When NbAsSeS (space group R-3m, no. 166) is calculated with r²SCAN, the enthalpy of formation is -0.82 eV atom⁻¹.
When TiTeSe (space group P3m1) is calculated with rev-vdW-DF2, the enthalpy of formation is -0.93 eV atom⁻¹.
When Ba2LiNaH6 (space group Fm-3m, no. 225) is calculated with r²SCAN, the enthalpy of formation is -0.55 eV atom⁻¹.
In the lab, CaHPO4 (P-1) shows a formation enthalpy of -435.2 kcal/mol, or -2.696 eV/atom (298 K). We ran GGA-PBEsol on CaHPO4 (space group P2_1, no. 4) and found that its enthalpy of formation is -2.45 eV atom⁻¹.
In experiments on RhSi (P213), the formation enthalpy is -122.17 kJ/mol. We ran r²SCAN on B20 RhSi (space group P2_13, no. 198) and found that its enthalpy of formation is -0.81 eV atom⁻¹.
We ran r²SCAN on Y2O5Te (space group P2_1/m, no. 11) and found that its enthalpy of formation is -2.87 eV atom⁻¹.
When Tm2Ba3O5Cl2 (space group I4/mmm, no. 139) is calculated with r²SCAN, the enthalpy of formation is -3.40 eV atom⁻¹.
When Ca6RuPt2 (space group P-62m) is calculated with r²SCAN, the enthalpy of formation is -0.45 eV atom⁻¹.
When half-Heusler NiMnSb is calculated with r²SCAN, the enthalpy of formation is -0.38 eV atom⁻¹.
When ScBaGe (space group P4/nmm, no. 129) is calculated with GGA-PBE, the enthalpy of formation is -0.60 eV atom⁻¹.
We ran r²SCAN+rVV10 on Ca2MgO2Br2 (space group I4/mmm) and found that its enthalpy of formation is -2.73 eV atom⁻¹.
When NiGe2 (space group Cmce) is calculated with GGA-PBEsol, the enthalpy of formation is -0.23 eV atom⁻¹.
We ran r²SCAN on Pt3Zr3Y2 (space group Cmcm, no. 63) and found that its enthalpy of formation is -0.96 eV atom⁻¹.
When ScBi2O4Br (space group P4/mmm, no. 123) is calculated with r²SCAN, the enthalpy of formation is -2.07 eV atom⁻¹.
In experiments on LiOH (tetragonal, P4/nmm), the formation enthalpy is -487.2 kJ/mol (298 K). We ran r²SCAN on LiOH (space group P2_12_12_1, no. 19) and found that its enthalpy of formation is -1.63 eV atom⁻¹.
When CoBiBaO4 (space group P2_1/c, no. 14) is calculated with r²SCAN+U, the enthalpy of formation is -1.85 eV atom⁻¹.
We ran GGA-PBE on γ-Nb4N3 (space group I4/mmm) and found that its enthalpy of formation is -0.99 eV atom⁻¹.
We ran r²SCAN+rVV10 on AuLa2O2 (space group I4/mmm, no. 139) and found that its enthalpy of formation is -2.77 eV atom⁻¹.
We ran r²SCAN on Ta5As4 (space group I4/m, no. 87) and found that its enthalpy of formation is -0.60 eV atom⁻¹.
We ran r²SCAN+rVV10 on BeCuBr3 (space group P4_2/mnm, no. 136) and found that its enthalpy of formation is -0.80 eV atom⁻¹.
When Ru2CsP2 (space group Amm2, no. 38) is calculated with r²SCAN+rVV10, the enthalpy of formation is -0.66 eV atom⁻¹.
When Sn2La3Ba (space group P4/nmm, no. 129) is calculated with GGA-PBE, the enthalpy of formation is -0.59 eV atom⁻¹.
We ran r²SCAN+rVV10 on ordered CuI0.5Cl0.5 (space group I-42d, no. 122) and found that its enthalpy of formation is -0.36 eV atom⁻¹.
When CoUSb2 (space group C2/m, no. 12) is calculated with r²SCAN, the enthalpy of formation is -0.25 eV atom⁻¹.
We ran r²SCAN on Be2Na2O3 (space group P2_1/c, no. 14) and found that its enthalpy of formation is -2.32 eV atom⁻¹.
We ran r²SCAN+rVV10 on ZrCuCsBr6 (space group P1, no. 1) and found that its enthalpy of formation is -1.46 eV atom⁻¹.
We ran r²SCAN on RbNbB2O6 (space group P-1) and found that its enthalpy of formation is -2.66 eV atom⁻¹.
We ran r²SCAN+rVV10 on Ca2PCl (space group Fd-3m, no. 227) and found that its enthalpy of formation is -1.96 eV atom⁻¹.
We ran r²SCAN on GaCuI4 (space group I-4, no. 82) and found that its enthalpy of formation is -0.48 eV atom⁻¹.
When AgTi2N (space group P6_3/mmc, no. 194) is calculated with r²SCAN, the enthalpy of formation is -1.02 eV atom⁻¹.
We ran r²SCAN on ZnK2Ge2O6 (space group C222_1, no. 20) and found that its enthalpy of formation is -1.91 eV atom⁻¹.
We ran r²SCAN on HeTi8 (space group P3m1) (no spin) and found that its enthalpy of formation is 0.29 eV atom⁻¹.